{"formula": "a-GaZnO (Ga:Zn = 5:1)", "case": "Ga atom (bonded to 4 O; 2.29 Å from the defect) at interstitial H (charge -1; as H on metal; nearest metals Ga at 1.6 Å, Ga at 2.3 Å, Ga at 2.6 Å, Ga at 3.0 Å and Ga at 3.2 Å)", "xc": "r2SCAN", "remark": "not checked against measurements; a learned potential made the glass; usually not the lowest form at this charge; without the cell's charged background, about 0.2 eV higher per unit of positive charge; with the core hole its sign may differ", "initial-state Ga 1s binding-energy shift (relative to its element's mean in the defect-free film) [eV]": -0.24, "initial-state Ga 1s binding-energy shift (relative to the same atom without the defect) [eV]": -0.09}
{"formula": "amorphous In-Ga oxide (In:Ga = 1:1)", "case": "Ga atom (bonded to 4 O; 2.84 Å from the defect) at interstitial H (charge -1; as H on metal; nearest metals In at 1.7 Å, Ga at 2.7 Å, In at 2.8 Å, Ga at 2.8 Å and Ga at 3.4 Å)", "xc": "r2SCAN", "remark": "not checked against measurements; a learned potential made the glass; usually not the lowest form at this charge; without the cell's charged background, about 0.2 eV higher per unit of positive charge; with the core hole its sign may differ", "initial-state Ga 1s binding-energy shift (relative to its element's mean in the defect-free film) [eV]": 0.18, "initial-state Ga 1s binding-energy shift (relative to the same atom without the defect) [eV]": 0.16}
{"formula": "a-GaZnO (Ga:Zn = 2:1)", "case": "Ga atom (with a share of the trapped electrons; neighbours O at 1.89, 1.89 and 1.94 Å; nearest metal Ga at 2.43 Å; 1.22 Å from the defect) at an O vacancy holding one H (charge -1; as H on metal; the missing O was bonded to 3 Ga; nearest metals Ga at 1.2 Å, Ga at 1.8 Å, Ga at 2.8 Å, Ga at 2.9 Å and Zn at 3.5 Å)", "xc": "r2SCAN", "remark": "not checked against measurements; a learned potential made the glass; metals trap two of the electrons; without the cell's charged background, about 0.2 eV higher per unit of positive charge; with the core hole its sign may differ", "initial-state Ga 1s binding-energy shift (relative to its element's mean in the defect-free film) [eV]": -0.01, "initial-state Ga 1s binding-energy shift (relative to the same atom without the defect) [eV]": -0.14}
{"formula": "amorphous In-Ga-Zn-O (In:Ga:Zn = 1:4:1)", "case": "Ga atom (bonded to 4 O and 1 H; to 5 O without the defect; 1.93 Å from the defect) at an O vacancy holding one H (charge -1; as H on metal; the missing O was bonded to 1 In and 2 Ga; nearest metals Ga at 1.8 Å, Ga at 2.0 Å, In at 2.5 Å, Zn at 3.3 Å and Ga at 3.4 Å)", "xc": "r2SCAN", "remark": "not checked against measurements; a learned potential made the glass; it may ionize in a larger cell; metals trap two of the electrons, and in HSE06 such forms are almost never as stable as charge +1; without the cell's charged background, about 0.2 eV higher per unit of positive charge; with the core hole its sign may differ", "initial-state Ga 1s binding-energy shift (relative to its element's mean in the defect-free film) [eV]": -0.04, "initial-state Ga 1s binding-energy shift (relative to the same atom without the defect) [eV]": 0.48}
{"formula": "a-GaZnO (Ga:Zn = 1:1)", "case": "Ga atom (neighbours O at 1.81, 1.83 and 1.88 Å; H at 1.60 Å; nearest metal Zn at 2.89 Å; 1.53 Å from the defect) at an O vacancy holding two H (charge +2; as one H on metal and a hydroxyl; the missing O was bonded to 2 Ga and 1 Zn; nearest metals Ga at 1.5 Å, Zn at 2.4 Å, Ga at 2.5 Å, Zn at 3.1 Å and Zn at 3.3 Å)", "xc": "r2SCAN", "remark": "not checked against measurements; a learned potential made the glass; without the cell's charged background, about 0.2 eV higher per unit of positive charge; with the core hole its sign may differ", "initial-state Ga 1s binding-energy shift (relative to its element's mean in the defect-free film) [eV]": 0.50, "initial-state Ga 1s binding-energy shift (relative to the same atom without the defect) [eV]": 0.97}
{"formula": "a-InGaO (In:Ga = 1:2)", "case": "Ga atom (bonded to 5 O; to 4 O without the defect; 2.37 Å from the defect) at an O vacancy (charge +2; the missing O was bonded to 1 In and 2 Ga; nearest metals In at 2.1 Å, Ga at 2.2 Å, Ga at 2.4 Å, Ga at 3.0 Å and Ga at 3.7 Å)", "xc": "r2SCAN", "remark": "not checked against measurements; a learned potential made the glass; includes a lasting rearrangement of the glass; without the cell's charged background, about 0.2 eV higher per unit of positive charge; with the core hole its sign may differ", "initial-state Ga 1s binding-energy shift (relative to its element's mean in the defect-free film) [eV]": 0.21, "initial-state Ga 1s binding-energy shift (relative to the same atom without the defect) [eV]": 0.56}
{"formula": "amorphous In-Ga oxide (In:Ga = 1:5)", "case": "Ga atom (with a share of the trapped electrons; neighbours O at 1.92, 1.92 and 1.92 Å; H at 1.83 Å; nearest metal Ga at 2.45 Å; 1.28 Å from the defect) at an O vacancy holding one H (charge -1; as H on metal; the missing O was bonded to 1 In and 2 Ga; nearest metals Ga at 1.3 Å, Ga at 1.8 Å, In at 2.4 Å, Ga at 3.1 Å and Ga at 3.6 Å)", "xc": "r2SCAN", "remark": "not checked against measurements; a learned potential made the glass; the structure isn't a minimum in HSE06; it may ionize in a larger cell; metals trap two of the electrons, and in HSE06 such forms are almost never as stable as charge +1; without the cell's charged background, about 0.2 eV higher per unit of positive charge; with the core hole its sign may differ", "initial-state Ga 1s binding-energy shift (relative to its element's mean in the defect-free film) [eV]": -0.76, "initial-state Ga 1s binding-energy shift (relative to the same atom without the defect) [eV]": -0.27}
{"formula": "am-Ga2O3", "case": "Ga atom (bonded to 5 O; 3.67 Å from the defect) at an O vacancy (charge +2; the missing O was bonded to 3 Ga; nearest metals Ga at 1.9 Å, Ga at 2.2 Å, Ga at 2.9 Å, Ga at 3.0 Å and Ga at 3.2 Å)", "xc": "r2SCAN", "remark": "not checked against measurements; a learned potential made the glass; includes a lasting rearrangement of the glass; without the cell's charged background, about 0.2 eV higher per unit of positive charge; with the core hole its sign may differ", "initial-state Ga 1s binding-energy shift (relative to its element's mean in the defect-free film) [eV]": 0.35, "initial-state Ga 1s binding-energy shift (relative to the same atom without the defect) [eV]": 0.14}